{"formula": "VTe2", "sg": "R3m", "xc": "DFT-LDA", "net magnetic moment μ [μ_B/atom]": 0.2}
{"formula": "SrAuSn", "sg": "P63/mmc", "case": "on the lattice of BaAuSn", "xc": "WC", "remark": "doubtful: it relaxed to a cell whose proportions differ from the given one's by over 8%", "DOS near E_F (about ±0.2 eV) [states/eV per atom]": 0.894}
{"formula": "Cd2 Hg1 Se4 Zn1", "sg": "#8", "xc": "r²SCAN", "theoretical band-gap energy [eV]": 0.7}
{"formula": "Hf1 V5 W2", "sg": "#139", "xc": "HSE", "DOS near E_F (about ±0.2 eV) [states/eV per atom]": 1.141}
{"formula": "Ag1 B1 O4 Sn1", "sg": "#82", "xc": "MS-PBEl", "remark": "doubtful", "m_h* (harmonic average over directions) [m0]": 2.778}
{"formula": "Cd1 K2 P2 Rb2", "sg": "#166", "xc": "TASK", "conduction-band effective mass [m0]": 0.41}
{"formula": "Ge7 Pb1 Sn4", "sg": "#156", "xc": "GFN1-xTB (tight binding)", "Voigt–Reuss–Hill shear modulus [GPa]": 17.42, "Young's modulus E in the Hill approximation [GPa]": 47.49, "single-crystal elastic constant C11 [GPa]": 76.61, "single-crystal elastic constant C12 [GPa]": 49.63, "single-crystal elastic constant C13 [GPa]": 41.95, "single-crystal elastic constant C33 [GPa]": 103.5}
{"formula": "Al2 W1 Zn1", "sg": "#119", "case": "biaxially strained by -2% in the (001) plane", "xc": "GGA-PBEsol", "atomic volume [Å³ per atom]": 14}
{"formula": "Ti2GaN", "sg": "P63/mmc", "case": "on the lattice of Ti2AlN", "xc": "r²SCAN", "DOS near E_F (about ±0.2 eV) [states/eV per atom]": 0.401}
{"formula": "Al2 As5 Ga2 In1", "sg": "#119", "xc": "r2SCAN+D3(BJ)-ATM+SOC", "atomic volume [Å³ per atom]": 24}
{"formula": "Ga6 S1 Se5", "sg": "#156", "xc": "r2SCAN+D3(BJ)", "cell length a [Å]": 3.727, "c-axis length [Å]": 23.96, "mass density [g cm⁻³]": 4.869, "average nearest-neighbor distance ⟨d_NN⟩ [Å]": 2.428, "smallest first-neighbour distance of selenium [Å]": 2.447, "d_max from Se to its first coordination shell [Å]": 2.448}
{"formula": "As1 In4 P2 Sb1", "sg": "#82", "xc": "HSE", "cell length a [Å]": 6.118, "c-axis length [Å]": 12.18, "mass density [g cm⁻³]": 5.228, "average nearest-neighbor distance ⟨d_NN⟩ [Å]": 2.606, "average distance between In and its 4 nearest neighbours [Å]": 2.648}